Computed values

compound; space group; case; functional; remark; result; measured
CTe2; Pbcn; at 1.5 GPa; rVV10; without LO-TO splitting; maximum zone-center phonon frequency (no LO-TO splitting) 1052 cm-1; -
beta-beryllium oxide; -; +1% biaxial strain in the (001) plane, other dimensions held; GW (G0W0 from PBEsol); -; calculated direct band gap 9.787 eV; unstrained BeO (P63mc): band gap = 10.6 eV